Simulation summary

At the DFT (LDA) level, a rutile (100) TiO2/SiO2 SL (1 cation planes alternating with 3, zero external stress, symmetry P2/m, a, b, c directions of undistorted rutile) (remark: the same calculation in r2SCAN+rVV10 missed its lab check; undoped rutile TiO2 comes out much too soft) shows a soft-mode frequency ω_s in the a direction of 311 cm-1, a soft-mode frequency along the b axis of 311 cm-1, a frequency of the c-polarised soft phonon of 107 cm-1, a proportion of the ionic dielectric response along a arising from the soft phonon of 0.17, a soft-mode dielectric strength normalised to the sum over all polar phonons (E ∥ b) of 0.38 and a soft-mode fraction of the ionic dielectric constant along c of 0.85.

According to DFT-PBEsol, the perovskite phase of SrTiO3 ((110) film at -3% biaxial strain, space group Imm2, pseudocubic axes a ≤ b) (remark: the same calculation in r2SCAN+rVV10 missed its lab check; functionals disagree on whether it's polar; the cell is polar, so this may be a frozen ferroelectric's response; r2SCAN+rVV10 missed a lab check of how strain shifts anatase's soft mode; omits the quantum motion that keeps real SrTiO3 non-polar) has a soft-mode frequency ω_s in the a direction of 72 cm-1, a soft-mode frequency along the b axis of 72 cm-1, a frequency of the c-polarised soft phonon of 165 cm-1, a proportion of the ionic dielectric response along a arising from the soft phonon of 0.29, a soft-mode dielectric strength normalised to the sum over all polar phonons (E ∥ b) of 0.27 and a soft-mode fraction of the ionic dielectric constant along c of 0.46.

According to r2SCAN+rVV10, anatase TiO2 with 1 Hf for Ti in 8 formula units ((001) film at -2% biaxial strain, space group P-4, the ideal anatase cell's axes a ≤ b) (remark: this method missed its lab check; r2SCAN+rVV10 missed a lab check of how strain shifts anatase's soft mode) has a soft-mode frequency ω_s in the a direction of 260 cm-1, a soft-mode frequency along the b axis of 260 cm-1, a frequency of the c-polarised soft phonon of 299 cm-1, a proportion of the ionic dielectric response along a arising from the soft phonon of 0.54, a soft-mode dielectric strength normalised to the sum over all polar phonons (E ∥ b) of 0.54 and a soft-mode fraction of the ionic dielectric constant along c of 0.41.

At the DFT (LDA) level, rutile TiO2 with 2 Ti replaced by Ga and 1 oxygen vacancy in a supercell of 8 formula units ((110) layer lattice-matched by strain to MoO2, lowest in energy of the arrangements tried, space group P1, parent rutile cell axes with a ≤ b) (remark: the same calculation in r2SCAN+rVV10 missed its lab check; for one orientation of the dopants; the cell is polar, so this may be a frozen ferroelectric's response; r2SCAN+rVV10 missed a lab check of how strain shifts anatase's soft mode; undoped rutile TiO2 comes out much too soft) shows a soft-mode frequency ω_s in the a direction of 44 cm-1, a soft-mode frequency along the b axis of 44 cm-1, a frequency of the c-polarised soft phonon of 170 cm-1, a proportion of the ionic dielectric response along a arising from the soft phonon of 0.34, a soft-mode dielectric strength normalised to the sum over all polar phonons (E ∥ b) of 0.39 and a soft-mode fraction of the ionic dielectric constant along c of 0.11.